- (001)-oriented TiO2/SnO2 superlattice in the rutile structure, 1 and 3 cation planes in turn, stress-free, space group Cmmm, the ideal rutile cell's axes a ≤ b, single domain at 0 K and fixed strain: DFT (LDA) (remark: the same calculation in r2SCAN+rVV10 missed its lab check; undoped rutile TiO2 comes out much too soft) lowest principal static permittivity 18.6, middle principal static permittivity 19.7, highest principal static permittivity 22.0
- anatase TiO2 with 1 Zn for Ti and 2 Sb for Ti in 8 formula units, lowest arrangement found, stress-free, space group P2, the ideal anatase cell's axes a ≤ b, single domain at 0 K and fixed strain: r²SCAN+rVV10 with PBEsol's Born charges and ε∞ (remark: this method missed its lab check) lowest principal static permittivity 18.2, middle principal static permittivity 26.8, highest principal static permittivity 34.0
- perovskite-type SrTiO3 co-doped on the Ti sublattice with 1 In and 1 Ta per 4 formula units, most favorable arrangement found, cell and ions relaxed, space group P1, pseudo-cubic axes with a ≤ b ≤ c, monodomain fixed-strain response at 0 K: DFT-PBEsol (remark: the same calculation in r2SCAN+rVV10 missed its lab check; the cell is polar, so this may be a frozen ferroelectric's response; omits the quantum motion that keeps real SrTiO3 non-polar) lowest principal static permittivity 44.8, middle principal static permittivity 60.8, highest principal static permittivity 85.3
- Be-substituted rocksalt MgO (4 Be_Mg per 16-f.u. cell), one quasi-random cell, (111) film clamped to the lattice of NbN, space group P1, pseudocubic axes a ≤ b ≤ c, single domain at 0 K and fixed strain: DFT (LDA) (remark: the same calculation in r2SCAN+rVV10 missed its lab check; the rock-salt cell is probably only metastable; the rock-salt cell is far from its ideal form; for one orientation of the dopants; r2SCAN+rVV10 misses the rise in permittivity seen in real (Be,Mg)O films) lowest principal static permittivity 6.04, middle principal static permittivity 7.23, highest principal static permittivity 23.2
- perovskite BaTiO3 with 4 Zr for Ti in 8 formula units, one quasi-random cell, stress-free, space group Cc, pseudocubic axes a ≤ b ≤ c, single domain at 0 K and fixed strain: DFT (LDA) (remark: the same calculation in r2SCAN+rVV10 missed its lab check; the cell is polar, so this may be a frozen ferroelectric's response) lowest principal static permittivity 68.7, middle principal static permittivity 82.1, highest principal static permittivity 89.1
- Ga-doped anatase TiO2 with 2 Ga substituting for Ti and 1 oxygen vacancy per 8 formula units, most stable ordering identified (C2/m), optimized at zero stress, undistorted anatase axes labeled so that a ≤ b, single-domain state at 0 K and fixed strain: DFT (LDA) (remark: the same calculation in r2SCAN+rVV10 missed its lab check; the anatase cell is probably only metastable) lowest principal static permittivity 16.7, middle principal static permittivity 20.6, highest principal static permittivity 25.5
- rutile TiO2 with 1 Zr for Ti in 8 formula units, (101) film clamped to the lattice of IrO2, space group P-1, the ideal rutile cell's axes, single domain at 0 K and fixed strain: r²SCAN+rVV10 with PBEsol's Born charges and ε∞ (remark: this method missed its lab check; for one orientation of the dopants; undoped rutile TiO2 comes out much too soft) lowest principal static permittivity 116, middle principal static permittivity 147, highest principal static permittivity 359
- rock-salt MgO with 8 Be for Mg in 16 formula units, one quasi-random cell, stress-free, space group P1, pseudocubic axes a ≤ b ≤ c, single domain at 0 K and fixed strain: DFT-PBEsol (remark: the same calculation in r2SCAN+rVV10 missed its lab check; the rock-salt cell is probably only metastable; r2SCAN+rVV10 misses the rise in permittivity seen in real (Be,Mg)O films) lowest principal static permittivity 9.32, middle principal static permittivity 11.5, highest principal static permittivity 20.2
- anatase polymorph of TiO2 with 1 Ba and 2 Ta incorporated substitutionally at Ti sites for every 8 formula units, most stable of the configurations tested, unstressed P2 structure, axes as in ideal anatase with a ≤ b, single-domain constant-strain values at 0 K: DFT (LDA) (remark: the same calculation in r2SCAN+rVV10 missed its lab check) lowest principal static permittivity 20.4, middle principal static permittivity 33.3, highest principal static permittivity 38.7
- (111) SrTiO3/LaScO3 perovskite SL, 1 and 1 cation planes in turn, stress-free, space group Pc, pseudocubic axes a ≤ b ≤ c, single domain at 0 K and fixed strain: DFT (LDA) (remark: the same calculation in r2SCAN+rVV10 missed its lab check; the cell is polar, so this may be a frozen ferroelectric's response; omits the quantum motion that keeps real SrTiO3 non-polar) lowest principal static permittivity 37.3, middle principal static permittivity 40.8, highest principal static permittivity 41.5
- rutile polymorph of TiO2, (111) film at +3% biaxial strain, space group Cc, the ideal rutile cell's axes a ≤ b, single domain at 0 K and fixed strain: DFT (LDA) (remark: the same calculation in r2SCAN+rVV10 missed its lab check; functionals disagree on how polar it is; the cell is polar, so this may be a frozen ferroelectric's response; undoped rutile TiO2 comes out much too soft) lowest principal static permittivity 117, middle principal static permittivity 180, highest principal static permittivity 890
- SrTiO3 (perovskite, 4 f.u. cell, 1 Zr in place of Ti), coherent epitaxial (001) film on SrMoO3, P1 symmetry, pseudocubic a ≤ b, single-domain state at 0 K and constant strain: r²SCAN+rVV10 with PBEsol's Born charges and ε∞ (remark: this method missed its lab check; for one orientation of the dopants; the cell is polar, so this may be a frozen ferroelectric's response; omits the quantum motion that keeps real SrTiO3 non-polar) lowest principal static permittivity 49.1, middle principal static permittivity 71.6, highest principal static permittivity 92.5
- Ruddlesden-Popper Sr2TiO4 with 2 Ba for Sr in 4 formula units, lowest arrangement found, stress-free, space group Pmma, the ideal Ruddlesden-Popper cell's axes a ≤ b, single domain at 0 K and fixed strain: r²SCAN+rVV10 with PBEsol's Born charges and ε∞ (remark: this method missed its lab check) lowest principal static permittivity 20.4, middle principal static permittivity 103, highest principal static permittivity 111
- rutile TiO2 with 2 Bi for Ti and 1 O vacancy in 8 formula units, lowest arrangement found, stress-free, space group Cm, the ideal rutile cell's axes a ≤ b, single domain at 0 K and fixed strain: DFT (LDA) (remark: the same calculation in r2SCAN+rVV10 missed its lab check; the cell is polar, so this may be a frozen ferroelectric's response; undoped rutile TiO2 comes out much too soft) lowest principal static permittivity 21.2, middle principal static permittivity 39.7, highest principal static permittivity 41.7
- SrTiO3 (perovskite, 8 f.u. cell, 4 Ba in place of Sr), one quasi-random cell, (001) film at 0% biaxial strain, space group Cc, pseudocubic axes a ≤ b, single domain at 0 K and fixed strain: DFT (LDA) (remark: the same calculation in r2SCAN+rVV10 missed its lab check; functionals disagree over twofold along one direction; for one orientation of the dopants; the cell is polar, so this may be a frozen ferroelectric's response; omits the quantum motion that keeps real SrTiO3 non-polar) lowest principal static permittivity 144, middle principal static permittivity 320, highest principal static permittivity 324
- (100)-oriented TiO2/ZrO2 superlattice in the rutile structure, 2 and 2 cation planes in turn, stress-free, space group Pc, the ideal rutile cell's axes, single domain at 0 K and fixed strain: DFT-PBEsol (remark: the same calculation in r2SCAN+rVV10 missed its lab check; the cell is polar, so this may be a frozen ferroelectric's response; undoped rutile TiO2 comes out much too soft) lowest principal static permittivity 33.6, middle principal static permittivity 45.1, highest principal static permittivity 50.1
- rutile cell of 8 TiO2 formula units in which tin replaces 2 of the titanium atoms, one quasi-random cell, stress-free, space group P1, the ideal rutile cell's axes a ≤ b, single domain at 0 K and fixed strain: DFT (LDA) (remark: the same calculation in r2SCAN+rVV10 missed its lab check; functionals disagree on how polar it is; the cell is polar, so this may be a frozen ferroelectric's response; undoped rutile TiO2 comes out much too soft) lowest principal static permittivity 61.3, middle principal static permittivity 157, highest principal static permittivity 254
- (001)-oriented TiO2/ZrO2 superlattice in the rutile structure, 7 and 1 cation planes in turn, stress-free, space group Pmna, the ideal rutile cell's axes a ≤ b, single domain at 0 K and fixed strain: DFT-PBEsol (remark: the same calculation in r2SCAN+rVV10 missed its lab check; undoped rutile TiO2 comes out much too soft) lowest principal static permittivity 161, middle principal static permittivity 169, highest principal static permittivity 347
- perovskite CaZrO3, (111) film at +2% biaxial strain, space group P21/c, pseudocubic axes a ≤ b ≤ c, single domain at 0 K and fixed strain: DFT (LDA) (remark: not checked against measurements) lowest principal static permittivity 28.6, middle principal static permittivity 30.0, highest principal static permittivity 66.1
- (Al + F)-doped rutile TiO2 (8-f.u. cell, 1 Ti replaced with Al, 1 O replaced with F), single-domain (110) thin film coherent with MoO2, at 0 K and constant strain, energetically preferred among sampled configurations, P1 structure, axes a ≤ b of the rutile parent cell: DFT-PBEsol (remark: the same calculation in r2SCAN+rVV10 missed its lab check; the cell is polar, so this may be a frozen ferroelectric's response; undoped rutile TiO2 comes out much too soft) lowest principal static permittivity 41.3, middle principal static permittivity 54.3, highest principal static permittivity 80.4